Calculated properties

crystal  space group  system  theory  remark  result
Al4Cu2Co(11-20)  R-3m  4.1-Å-thick slab  r²SCAN  -  average distance from each atom to its closest neighbor 2.488 angstrom; distance between the top and bottom atomic planes of the slab 2.846 angstrom; closest atom–atom distance 2.277 angstrom
Sc6SiSe5  C2/m  (010) surface, 17.2 Å film  r2SCAN+D3(BJ)-ATM  -  surface formation energy 1.1 J/m²
CsSiTe3  Cc  bismuth replacing silicon (site 1 of 2), on 1 of 8 sublattice sites  r2SCAN+rVV10  doubtful: it includes the strain energy of another functional's geometry  energy of substitution 1.1 eV
RuScSr2O6  C2/m  neutral oxygen self-interstitial, 30-atom cell, μi = μi(pure element)  HSE  not the ground state; doubtful: it includes the strain energy of another functional's geometry  formation energy 1.6 eV
IrCo3Ni  R3m  (11-20) surface, 7.7 Å film  r²SCAN  -  theoretical energy band gap 0.0 eV
AlWNb4  C2/m  -  r²SCAN  -  D(E) averaged from about 0.4 eV below to about 0.4 eV above EF 0.900 states/eV per atom
Pd2Te2SeS  -  ultrathin sheet  optPBE-vdW  -  D(E) averaged from about 0.4 eV below to about 0.4 eV above EF 0.454 states/eV per atom
NiPdGe  P-62m  -  HSE  -  D(E) averaged from about 0.2 eV below to about 0.2 eV above EF 0.205 states/eV per atom
BiInAu4Sb2  I4/mmm  neutral antimony vacancy, 32-atom cell, μi = μi(pure element)  r2SCAN+SOC  doubtful: it includes the strain energy of another functional's geometry  formation energy 0.9 eV
NiIr2O6(001)  P42/mnm  9.2-Å-thick slab  PBEsol+DMFT  -  maximum PM-phase persistent d-shell moment 1.098 μB; maximum equal-time d-shell moment 1.587 μB; QP mass enhancement 1.967
AlAg2KF6  R-3  calcium replacing potassium, on 1 of 4 sublattice sites  GGA-PBEsol  -  average nearest-neighbor distance at the 6-coordinate dopant site 2.261 angstrom; change in average atomic volume -3.059 %
Rb3RhF6  P-1  neutral Rb vacancy (7-fold site), 30-atom cell  r²SCAN  -  mean outward relaxation of the nearest neighbours around the defect 0.032 angstrom; maximum displacement of a host atom from its unrelaxed position 1.077 angstrom
In4PtSr  P21/m  neutral interstitial oxygen, 24-atom simulation cell  HSE  -  D(E) averaged from about 0.4 eV below to about 0.4 eV above EF 0.297 states/eV per atom
ZrAgAl  P-6m2  (11-20) surface, 6.7 Å film  LDA  -  work function 4.1 eV
V2W  P63/mmc  neutral V vacancy (site 1 of 2), 36-atom cell  r²SCAN  -  D(E) averaged from about 0.4 eV below to about 0.4 eV above EF 0.696 states/eV per atom
CoMn2S3O3  Cm  -  HSE12s  -  largest local spin magnetic moment μ_spin 3.233 μB
rutile MoO2  P42/mnm  -  SCAN+rVV10  -  D(E) averaged from about 0.4 eV below to about 0.4 eV above EF 0.236 states/eV per atom; near-EF spin polarization 98.74 %; largest local spin magnetic moment μ_spin 1.855 μB
Fe2Co5Ge  Pbam  Al substituting for Ge, 1 in 4  r²SCAN  -  lattice parameter along the a axis 4.865 angstrom; b-axis lattice constant 9.551 angstrom; c lattice constant 3.921 angstrom; average nearest-neighbor distance at the 12-coordinate dopant site 2.565 angstrom; change in average atomic volume 0.022 %
Mn2ZrB2(100)  I4/mmm  10.1-Å-thick slab  GGA-PBEsol  -  magnetic moment 0.5 μB per atom
BiTlLiCs  R3m  -  GGA-PBEsol  -  electron effective mass 0.25 mₑ
Ga2Pd6Sc  C2/m  -  OFR2  -  D(E) averaged from about 0.2 eV below to about 0.2 eV above EF 0.413 states/eV per atom
CoFeTaTi  F-43m  neutral tantalum on the cobalt site, 32-atom cell, μi = μi(pure element)  GGA-PBEsol  -  formation energy 1.0 eV
Ni2CoIrSc4(11-20)  R-3m  11.1-Å-thick slab  r²SCAN  -  work function 3.8 eV
La2C2O  C2/c  (010) surface, 6.4 Å film  HSE12s  -  work function 2.0 eV
NiPd2Ge4  R-3m  -  HSE12s  -  D(E) averaged from about 0.2 eV below to about 0.2 eV above EF 0.308 states/eV per atom
NaLi2LaBi2  C2/m  Ca substituting for Na, 1 in 4  EV93  doubtful  net μ_spin per cell 0.396 μB; largest local spin magnetic moment μ_spin 0.042 μB
In5P4Sb(100)  Imm2  8.5-Å-thick slab  r²SCAN  -  EA 3.8 eV
Pb8SSe7  Pmmm  -  HSE  -  theoretical largest Eg near the Fermi energy 0.773 eV; theoretical energy of the lowest unoccupied state relative to the highest occupied state 0.773 eV
Al4CoRhRu2  R-3m  neutral cobalt vacancy, 32-atom cell, μi = μi(pure element)  r²SCAN  -  formation energy 1.8 eV
Mo6V(0001)  R-3m  18.8-Å-thick slab  SCAN+rVV10  doubtful: it includes the strain energy of another functional's geometry  surface formation energy 3.4 J/m²
Sn2S3Se  -  bismuth replacing selenium in a sheet, on 1 of 6 sublattice sites  GGA-PBEsol  -  net μ_spin per cell 1 μB; largest local spin magnetic moment μ_spin 0.245 μB
MoPd7  I4/mmm  (100) surface, 9.7 Å film  r2SCAN+SOC  doubtful: it includes the strain energy of another functional's geometry  surface formation energy 1.9 J/m²